First-principles data

* monoclinic Ga2S3 in Cc: r²SCAN+rVV10 m_h* along the lightest direction 0.55 m₀, effective hole mass m_h* along the direction of largest mass 8.13 m₀, abs(E_v↑ − E_v↓) 0.00 eV, splitting between the top two valence bands at the VBM 0.55 eV